First-principles data

Zr4CoAg [P4/mmm], (110) surface, 9.0 Å film by HSE12s (remark: doubtful: the cells may be in different spin or electronic states, so their differences needn't come from the stated change) -> net spin moment 0.20 Bohr magnetons per atom
YIr2O6, (11-20) film, about 10 Å thick (on the ordered crystal's own axes) by PBEsol (remark: not the ground state) -> net spin moment 0.00 Bohr magnetons per atom
UPtAl [P-62m], (10-10) surface, 5.9 Å film by PBEsol -> net spin moment 0.86 Bohr magnetons per atom
Co$_{3}$PtNi$_{2}$, (100) film, roughly 11 angstroms thick, using the ordered phase's crystallographic axes, outermost nickel atoms replaced by copper by r2SCAN -> net spin moment 1.14 Bohr magnetons per atom
Mn$_{2}$GeBr$_{6}$ [C2/m] by HISS -> net spin moment 1.11 Bohr magnetons per atom
NbRu$_{2}$Fe (110) [P4/mmm], film thickness 4.4 Å by mBEEF -> net spin moment 0.92 Bohr magnetons per atom
CdCoOS, (100) film, roughly 11 angstroms thick, using the ordered phase's crystallographic axes, outermost cadmium atoms replaced by lead by PBEsol (remark: doubtful: the cells may differ in a second way, such as a distortion that only some of them made, so their differences needn't come from the stated change) -> net spin moment 0.48 Bohr magnetons per atom
VCrPt$_{6}$ [P4/mmm] by HSE06 -> net spin moment 0.53 Bohr magnetons per atom
Fe$_{4}$Co$_{3}$ (101) [I4/mmm], film thickness 8.3 Å by r2SCAN -> net spin moment 2.48 Bohr magnetons per atom
Na$_{2}$OsRuF$_{12}$ [C2] by PBEsol -> net spin moment 0.38 Bohr magnetons per atom
Sr3Co2O4Cl2 [I4/mmm], (101) surface, 11.4 Å film by PBEsol -> net spin moment 0.38 Bohr magnetons per atom
HfZr2Fe6Al3 [Immm] by r2SCAN (remark: doubtful: the cells may be in different spin or electronic states, so their differences needn't come from the stated change) -> net spin moment 1.05 Bohr magnetons per atom
Zr$_{2}$VFe$_{3}$ [P6$_{3}$/mmc] by PBEsol -> net spin moment 0.38 Bohr magnetons per atom
Co$_{2}$Al$_{5}$ (11-20) [R-3m], film thickness 6.9 Å by BEEF-vdW -> net spin moment 0.27 Bohr magnetons per atom
K$_{2}$AgVCl$_{6}$ [P-3m1] by PBEsol -> net spin moment 0.20 Bohr magnetons per atom
RuFeIr3, (001) film, about 10 Å thick (on the ordered crystal's own axes), with Co for the outermost Ir by r2SCAN (remark: doubtful) -> net spin moment 0.77 Bohr magnetons per atom
CrPd8 [I4/mmm] by MS-B86bl -> net spin moment 0.27 Bohr magnetons per atom
Mn6Co5Ge [Cmmm], (010) surface, 18.1 Å film by PBEsol -> net spin moment 2.00 Bohr magnetons per atom
GdHg [Pm-3m], (110) surface, 10.4 Å film by PBEsol -> net spin moment 3.68 Bohr magnetons per atom
BaSrLa$_{2}$CoTe$_{2}$O$_{12}$ [R3] by r2SCAN -> net spin moment 0.16 Bohr magnetons per atom
Cr2GaC [R-3m] by WC -> net spin moment 0.42 Bohr magnetons per atom
UPdIn (10-10) [P-62m], film thickness 12.4 Å by PBEsol -> net spin moment 0.85 Bohr magnetons per atom
Fe4Pd4Ni [I4/mmm], (100) surface, 8.0 Å film by HSE06 (remark: doubtful: the cells may be in different spin or electronic states, so their differences needn't come from the stated change) -> net spin moment 1.69 Bohr magnetons per atom
Fe2Al3 [I4/mmm], (001) surface, 14.2 Å film by r2SCAN -> net spin moment 0.00 Bohr magnetons per atom